Calculated properties

At the r²SCAN + SOC level, Fr₂KLaCl₆ in Fm3̄m, no. 225 shows a valence spin splitting of 0.00 meV, a valence spin splitting coefficient α of 0.00 eV Å, a conduction spin splitting of 0.00 meV and a conduction spin splitting coefficient α of 0.00 eV Å.

According to r²SCAN + SOC, Bi₄CdSe₇ in P3̄m1, no. 164 has a valence spin splitting of 0.00 meV, a valence spin splitting coefficient α of 0.00 eV Å, a conduction spin splitting of 0.00 meV and a conduction spin splitting coefficient α of 0.00 eV Å.

According to r²SCAN + SOC, SrYIO6 in P-31c has a valence spin splitting of 0.00 meV, a valence spin splitting coefficient α of 0.00 eV Å, a conduction spin splitting of 0.00 meV and a conduction spin splitting coefficient α of 0.00 eV Å.

According to r²SCAN + SOC, Cs2TiCl2F4 in C2/m has a valence spin splitting of 0.00 meV, a valence spin splitting coefficient α of 0.00 eV Å, a conduction spin splitting of 0.00 meV and a conduction spin splitting coefficient α of 0.00 eV Å.

According to r²SCAN + SOC, ZrH₂Cl₆ in C2/c, no. 15 has a valence spin splitting of 0.00 meV, a valence spin splitting coefficient α of 0.00 eV Å, a conduction spin splitting of 0.00 meV and a conduction spin splitting coefficient α of 0.00 eV Å.

At the r²SCAN + SOC level, C8H7NO2S in P21/c shows a valence spin splitting of 0.00 meV, a valence spin splitting coefficient α of 0.00 eV Å, a conduction spin splitting of 0.00 meV and a conduction spin splitting coefficient α of 0.00 eV Å.

At the r²SCAN + SOC level, Tl₂Pt(CN)₄ in P2₁/c, no. 14 shows a valence spin splitting of 0.00 meV, a valence spin splitting coefficient α of 0.00 eV Å, a conduction spin splitting of 0.00 meV and a conduction spin splitting coefficient α of 0.00 eV Å.

At the r²SCAN + SOC level, ferroelectric monopotassium phosphate shows a valence spin splitting of 12 meV, a valence spin splitting coefficient α of 0.07 eV Å and a conduction spin splitting of 0.00 meV.

According to r²SCAN + SOC, C₈H₇CdFO₆ in P1̄, no. 2 has a valence spin splitting of 0.00 meV, a valence spin splitting coefficient α of 0.00 eV Å, a conduction spin splitting of 0.00 meV and a conduction spin splitting coefficient α of 0.00 eV Å.

According to r²SCAN + SOC, K₁₀Be₄O₉ in P1̄, no. 2 has a valence spin splitting of 0.00 meV, a valence spin splitting coefficient α of 0.00 eV Å, a conduction spin splitting of 0.00 meV and a conduction spin splitting coefficient α of 0.00 eV Å.

At the r²SCAN + SOC level, CaCd₂Br₆ in C2/m, no. 12 shows a valence spin splitting of 0.00 meV, a valence spin splitting coefficient α of 0.00 eV Å, a conduction spin splitting of 0.00 meV and a conduction spin splitting coefficient α of 0.00 eV Å.

According to r²SCAN + SOC, Ra₃CdNb₂O₉ in P3̄m1, no. 164 has a valence spin splitting of 0.00 meV, a valence spin splitting coefficient α of 0.00 eV Å, a conduction spin splitting of 0.00 meV and a conduction spin splitting coefficient α of 0.00 eV Å.

At the r²SCAN + SOC level, La₂MgSiO₆ in R3̄, no. 148 shows a valence spin splitting of 0.00 meV, a valence spin splitting coefficient α of 0.00 eV Å, a conduction spin splitting of 0.00 meV and a conduction spin splitting coefficient α of 0.00 eV Å.

At the r²SCAN + SOC level, Rb3Bi3ZrS8 in R-3m shows a valence spin splitting of 0.00 meV, a valence spin splitting coefficient α of 0.00 eV Å, a conduction spin splitting of 0.00 meV and a conduction spin splitting coefficient α of 0.00 eV Å.

According to r²SCAN + SOC, RaSr₂Te₃ in P3̄m1, no. 164 has a valence spin splitting of 0.00 meV, a valence spin splitting coefficient α of 0.00 eV Å, a conduction spin splitting of 0.00 meV and a conduction spin splitting coefficient α of 0.00 eV Å.

At the r²SCAN + SOC level, K₂CeBr₂Cl₄ in C2/m, no. 12 shows a valence spin splitting of 0.00 meV, a valence spin splitting coefficient α of 0.00 eV Å, a conduction spin splitting of 0.00 meV and a conduction spin splitting coefficient α of 0.00 eV Å.